DFT results

At the r²SCAN+rVV10 level, a (100) slab of β-LiAsSe₂ (remark: may be polar) shows an E_surf of 0.3 J m-2.
According to Boltzmann equation in PET-MAD, on a structure that the potential relaxed and DFT didn't, PdO2 (Pnnm) (temperature: 300) has a relative weight of the Wigner coherence term in κ_lat at room temperature (BTE with an ML interatomic potential) of 0.00 %, a MLIP-BTE ratio of four-phonon to total scattering for heat-conducting modes at room temperature of 5.0 %, a phonon mean free path at 50% cumulative lattice thermal conductivity at room temperature (BTE, machine-learning potential) of 52.1 nm, a 300 K lattice thermal conductivity (LTC) along a from the Peierls–Boltzmann equation using a machine-learned potential of 26.58 W m⁻¹ K⁻¹, a phononic thermal conductivity κ_ph parallel to the crystallographic b axis at room temperature from the BTE with a machine learning potential (MLP) of 29.61 W m⁻¹ K⁻¹ and a lattice thermal conductivity along [001] at room temperature obtained by solving the BTE with MLIP force constants of 45.06 W m⁻¹ K⁻¹.
According to HSE06, orthorhombic Nb₂LaBaO₃N₃ (Pmc2₁) has a net spin moment of 0.0 μ_B/atom.
According to Boltzmann equation in r²SCAN+rVV10, rhombohedral VMgS₂ (R3̄m) (temperature: 300) has a mean phonon Γ/ω at room temperature (r2SCAN BTE) of 1.10 % and a relative coherence contribution to the lattice thermal conductivity at room temperature (BTE, r2SCAN) of 2.00 %.
According to HSE06+D3, tetragonal Al₂AgP₅ (I4̄2m) has a net spin moment of 0.0 μ_B/atom.
At the r²SCAN+rVV10 level, chalcopyrite SnMgSb₂ shows a bulk elastic modulus of 42 GPa.
At the r2SCAN level, Cu2AlO2 (P-3m1) shows an elastic shear modulus of 63 GPa and a modulus of elasticity of 168 GPa.
According to r2SCAN, CsCl-type AlRe has a calculated band gap of 0.0 eV.
At the r2SCAN level, rhombohedral V₃Hf₂Si (R3̄m) shows a largest local moment of 1.29 μB, a μ_0M of 0.00 T, a magnitude of the spin polarization at the Fermi level of 0.00 % and a min(E_non-FM) − E_FM of -31 meV per magnetic atom.
According to HSE06 with spin-orbit coupling where it matters, at 300 K, tetragonal SnAl₂ZnN₄ (I4̄) has a density of states effective mass of holes calculated with the HSE06 hybrid functional of 1.73 mₑ.
At the r2SCAN level, Fe2Ni (Cmcm) shows a largest local moment of 3.05 μB, a μ_0M of 2.20 T, a magnitude of the spin polarization at the Fermi level of 34 % and a min(E_non-FM) − E_FM of 97 meV per magnetic atom.
According to isotropic Eliashberg theory in r²SCAN, rhombohedral Nb₃As₂Te₂ (R3m) has an isotropic Eliashberg T_c of 2.5 K.